InGaZnO4 in a low-density amorphous state at 5.53 g/cm³, O atom (bonded to 3 In and 1 Ga; 3.65 Å from the defect) at an O vacancy (charge 0; the missing O was bonded to 3 In and 1 Ga; nearest metals In at 1.5 Å, Ga at 1.8 Å, In at 2.6 Å, In at 2.7 Å and Ga at 3.2 Å) / LAK on r2SCAN geometries (remark: such values missed their lab check; a learned potential made the glass; includes a lasting rearrangement of the glass) / ¹⁷O quadrupole coupling C_Q (eQV_zz/h): 1.39 MHz